Computed values

At the GGA-PBEsol level, hexagonal Mg₄IrNiIn₂ (P6̄m2, No. 187) shows a volume per atom of 19 Å^3/atom.

According to LAK, CrRuFeAl (F-43m) has a volume per atom of 13 Å^3/atom.

According to MACE-MPA-0+D3(BJ) (machine-learned potential), rhombohedral CaMgPH (R3̄m, No. 166) has a volume per atom of 18 Å^3/atom.

According to SCAN, tetragonal Rb₂TeCl₄Br₂ (I4/mmm, No. 139) has a volume per atom of 32 Å^3/atom.